DFT results

[a mean-field microkinetic model on RPBE//rev-vdW-DF2 (worse than guessing on published processes)] thermal atomic layer deposition of rhodium on the Rh(111) surface with Rh(Me-amd)(CO)2 followed by O2 and then H2, doses: 10 Pa for 2 s then 100 Pa for 10 s then 100 Pa for 10 s, with 5 s purges, Me-amd: N,N'-dimethylacetamidinate (remark: this model missed its lab check; depends on steps whose barriers are unknown; the model has no sink for the precursor's carbon, so any that stays limits growth; self-limited growth; growth that counts as self-limited may still rise with the dose): net Rh growth per cycle (300 °C) = 16 atoms/nm²
[a mean-field microkinetic model on r2SCAN+rVV10//rev-vdW-DF2 (worse than guessing on published processes)] thermally activated ALD of RhSi on Si-terminated RhSi(011) (MnP-type cell with b < a < c) with Rh(C5H7O2)3 in the first half-cycle and Si2H6 in the second, doses: 10 Pa for 2 s then 100 Pa for 10 s, with 5 s purges, acac: acetylacetonate (remark: this model missed its lab check; growth from the precursor alone may be false; the model has no sink for the precursor's carbon, so any that stays limits growth; no growth of RhSi, with solid C favoured; that may be false, as this functional puts deposition too far uphill): net Rh growth per cycle (100 °C) = 0.00 atoms/nm², net Si growth per cycle (100 °C) = 0.00 atoms/nm²